Computed values

Crystal & Space group & Theory & Result \\
\hline
NbZr3 & Cmcm & r2SCAN & ε1 at 633 nm -6.2; imaginary part of the relative permittivity at 633 nm 26 \\
CoNa2GeO4 & Pmn21 & r2SCAN+U & elastic modulus c11 153 GPa; elastic modulus c12 58.0 GPa; elastic modulus c13 45.3 GPa; elastic modulus c22 132 GPa; elastic modulus c23 65.0 GPa; elastic modulus c33 106 GPa \\
PtMg2BaSi & I4mm & r2SCAN & NN Pt–Si separation 2.43 angstrom; NN Mg–Pt separation 2.78 angstrom; NN Ba–Si separation 3.44 angstrom \\
HfBaSe3 & P63/mmc & HSE06 & calculated direct band gap 0.19 eV; calculated band gap including spin-orbit coupling 0.19 eV; calculated lowest direct energy gap with spin–orbit effects 0.19 eV \\